Calculated properties

Crystal & System & Method & Remark & Vertical level for charge 0 → -1 above the VBM of monolayer WS$_2$ [eV] & Relaxation energy after the vertical transition from charge 0 to -1 [eV] & Vertical level for charge -1 → 0 above the VBM of monolayer WS$_2$ [eV] & Relaxation energy after the vertical transition from charge -1 to 0 [eV] & ΔQ (0/-1) [amu^½ Å] \\
\hline
interstitial H near the interface of amorphous HfO2 on monolayer WS2 & 0.4 Å into the monolayer WS2 from interface 2, bonded to 1 O at charge +1, bonded to 1 Hf at charge -1 & HSE06+D3(BJ) & one site in one model; a metastable level; this method missed its lab check; includes rebonding & 1.97 & 0.79 & 0.22 & 0.96 & 5.4 \\